Computed values

* PF$_{2}$* → PF* + F* on the Ni/Si-terminated NiSi(010) surface (lattice parameters b < a < c): RPBE//rev-vdW-DF2 (remark: not checked against measurements) reaction energy for separately adsorbed reactants and products -1.28 eV
* reaction Ru(CH2CHCHCH2)(PhEt)* + O* → Ru(cyclo[C(CHCH3)CHCHCHCHCH])(CH2CHCHCH2)* + OH* on Ru(0001), PhEt: ethylbenzene: RPBE//rev-vdW-DF2 (remark: this method puts whole depositions too far uphill) reaction energy for separately adsorbed reactants and products 0.01 eV
* clean Mo(110) surface, reaction phenol → OPh* + H* (by O-H scission), 1.12 nm² cell: rev-vdW-DF2//r2SCAN+rVV10 (remark: not checked against measurements) energy of the adsorbed products relative to the separated reactants, with surface annealing -3.79 eV
* bond-breaking step that turns adsorbed RhF$_{5}$ into adsorbed RhF$_{4}$ plus fluorine adatom on Al/Rh-terminated RhAl(110): r2SCAN+rVV10//rev-vdW-DF2 (remark: this method puts whole depositions too far uphill) reaction energy for separately adsorbed reactants and products -1.57 eV
* the reaction cyclo[C(CH2)CHCHCHCH]* + O* → cyclo[C(CH)CHCHCHCH]* + OH* on Rh(211): rev-vdW-DF2 (remark: not checked against measurements) reaction energy for separately adsorbed reactants and products 0.20 eV
* clean Cu(111) surface, reaction Ru(EtCp)2 → C14H17Ru* + H* (by C-H scission; Ru(EtCp)2 = bis(ethylcyclopentadienyl)ruthenium) at a full inhibitor layer of butylamine (bound by BuNH2 → C4H10N* + ½ H2; 6.1 per nm²), less one molecule per cell,, 1.48 nm² cell: r2SCAN+rVV10 (remark: not checked against measurements) energy of the adsorbed products relative to the separated reactants 0.98 eV
* F/NH-terminated amorphous Si$_{3}$N$_{4}$ (4.3 F nm⁻², 4.3 NH nm⁻²), reaction aniline → NHPh* + H* (by N-H scission, opening one of the surface's Si-N bonds), 1.16 nm² cell: r2SCAN+rVV10 (remark: not checked against measurements; its edge-sharing tetrahedra may be unusually reactive; one patch of a glass that a learned potential made; the slab has a lower form) energy of the adsorbed products relative to the separated reactants -1.26 eV
* amorphous SiO$_{2}$ with 4.1 OH per 100 Å² of surface, reaction EtOH → OEt* + H* (by O-H scission, opening one of the surface's Si-O bonds; EtOH = ethanol), 1.45 nm² cell: optB88-vdW//r2SCAN+rVV10 (remark: not checked against measurements; one patch of a glass that a learned potential made; the slab has a lower form) energy of the adsorbed products relative to the separated reactants -0.86 eV